formula, space group, method, result
MgNi₄CoO₈, "P1̄, triclinic", r²SCAN+U, me* 0.91 m₀
Ca4H5Si3B5O20, P1, r²SCAN, effective mass of holes at an angle of 13° to [110] 5.4 m₀; hole mass 24° off the bc-plane normal 10 m₀; effective mass of holes at 15° to the ab-plane normal 45 m₀
PdRuTe4, P21/c, r²SCAN, real part of the relative permittivity at 633 nm 6.7; imaginary part of the relative permittivity at 633 nm 18
CsEuBi, "P4/nmm, tetragonal", r²SCAN+rVV10, magnetic moment on the europium atom 6.94 μ_B; magnetic moment on the bismuth atom -0.07 μ_B